Formula; Symmetry; Theory; Result
trigonal La₄Ag₃Zn₂; P3̄m1, no. 164; DFT-r2SCAN; "elastic stiffness C11 90.1 GPa; elastic stiffness C12 39.8 GPa; elastic stiffness C13 40.3 GPa; elastic stiffness C33 73.6 GPa; elastic stiffness C44 11.5 GPa; elastic stiffness C14 -4.0 GPa"
monoclinic BaPtAuSb₂; P2₁/m, no. 11; r²SCAN+rVV10; "real part of the relative permittivity at 633 nm 0.97; imaginary dielectric function ε2(633 nm) 11"
monoclinic K₂Al₂O₃F₂; C2/m, no. 12; r²SCAN shifted to the HSE06 gap; "static index of refraction (electronic only) 1.48; high-frequency dielectric constant 2.18; refractive index n (λ = 589 nm) 1.49; zero-frequency electronic birefringence Δn(0) 0.006; Δn at 589 nm 0.006; Abbe number Vd 71"
Y2ZrIn; P4/mmm; DFT-r2SCAN; "modulus of rigidity 33.0 GPa; modulus of elasticity in tension 83.9 GPa; Poisson's ratio 0.27; D_calc 5.78 g/cm3; bulk modulus of elasticity 60.8 GPa; AU 2.2"
monoclinic Ca₃BiP; P2₁/m, no. 11; r²SCAN+rVV10; formation energy per atom -1.15 eV/atom
SrGa12O19; P63mc; DFT-r2SCAN; "Ga–O nearest-neighbor distance 1.83 Å; Sr–O nearest-neighbor distance 2.77 Å"
hexagonal Y₂CuAl₃; P6₃/mmc, no. 194; DFT-r2SCAN; "main component Vzz of the EFG tensor at Al 1.47 ×10²¹ V/m²; asymmetry parameter η of the Al EFG tensor 0.08; absolute value of eQV_zz/h at the aluminum nucleus 5.20 MHz; highest ν_NQR(Al) 1.56 MHz"
tetragonal Y₄ZrIr₅; P4/mmm, no. 123; DFT-r2SCAN; formation energy per atom -0.88 eV/atom
Rb2FeSbF6; I4/mmm; DFT-HSE06; calculated E_gap 2.09 eV
MgTiIrIn; F-43m; DFT-r2SCAN; "∂Eg/∂p 15.0 meV/GPa; calculated derivative of the band gap with respect to ln V -2.19 eV; calculated direct band gap deformation potential ∂Eg,dir/∂ln V -1.98 eV; bulk modulus of elasticity 147 GPa"
orthorhombic La₃Pd₂Zn₉; Immm, no. 71; DFT-r2SCAN; "modulus of rigidity 32.5 GPa; modulus of elasticity in tension 85.8 GPa; Poisson's ratio 0.32; D_calc 7.57 g/cm3; bulk modulus of elasticity 78.8 GPa; AU 0.22"
tetragonal SrPtGe₂Si; I4mm, no. 107; DFT-r2SCAN; "wavelength of the reflectance dip 490 nm; reflectance at the dip minimum 43 %"
cubic Li₂CdSn; F4̄3m, no. 216; DFT-HSE06; calculated E_gap 0.00 eV
monoclinic CsOH·3H₂O; P2₁/c, no. 14; r²SCAN+rVV10; "O–H nearest-neighbor distance 0.98 Å; Cs–O nearest-neighbor distance 3.05 Å"
triclinic C₂₂H₂₄Cl₂Cu₂F₂N₄O₁₂; P1̄, no. 2; r²SCAN+rVV10; "occupation n_2p per F atom 5.2; band center ε_2p − E_VBM of occupied F states -6.41 eV"
orthorhombic Ti₇NiC₅; Cmcm, no. 63; DFT-r2SCAN; "unscreened Drude plasma energy 2.68 eV; smallest principal Drude plasma energy ħω_p 1.35 eV; lowest plasmon energy ħω_pl 11.83 eV; solar absorptance αs (opaque) 47 %; visible light transmittance of a 10 nm film 25 %; bandwidth of hyperbolic dispersion 0.00 eV"